Calculated properties

With PBEsol ΔSCF on r2SCAN+rVV10 geometries, we obtain for an F atom (bonded to Ge, and to Cu of the surface; F-Ge 1.82 Å, F-surface Cu 2.11 Å) of intact adsorbed GeF4 on bare (111)-oriented copper surface (at a coverage of 1.14/nm²) (remark: its lab check passed, but had no case like this; at best metastable, as a reacted form is lower) a core-level F 1s binding energy (from the Fermi level, calibrated to one measured line) of 683.85 eV.

With RPBE ΔSCF on r2SCAN+rVV10 geometries, we obtain for an F atom (bonded to Mo; one of 6 alike) of gaseous molybdenum hexafluoride (MoF6) (free molecule) (remark: its lab check passed, but lacked some of these elements) a core-level F 1s binding energy (from the vacuum level, calibrated to one measured line) of 692.88 eV and a core-level F 1s binding-energy shift (relative to F bonded to H in gaseous HF) of -1.43 eV.

Calculations on an added F atom (bonded to 3 Ga at 1.95 to 2.19 Å; 1.1 Å into the β-Ga2O3 from the interface) at an O vacancy with added F (charge +1; 1.1 Å into the β-Ga2O3 from the interface) in a stack of a-Al$_2$O$_3$/($\bar{2}$01) β-Ga$_2$O$_3$ heterostructure with HSE06 ΔSCF (remark: atoms' shifts narrowly missed their lab check; one small model of the interface; the glass has partly ordered) yield a core-level F 1s binding energy (from the valence band maximum of β-Ga2O3, calibrated to one measured line) of 683.98 eV.

With r2SCAN ΔSCF on r2SCAN+rVV10 geometries, we obtain for an F atom (bonded to C; one of 2 alike) of intact adsorbed CF2 on a-Al$_2$O$_3$ (7.2 OH/nm²) (at a coverage of 0.90/nm²) (remark: its lab check passed, but had no case like this; one small patch, and a learned potential made the glass; the surface is metastable, as it has a lower form; at best metastable, as a reacted form is lower; a bond of the surface opens) a core-level F 1s binding energy (from the vacuum level of the adsorbate-free surface, calibrated to one measured line) of 690.94 eV.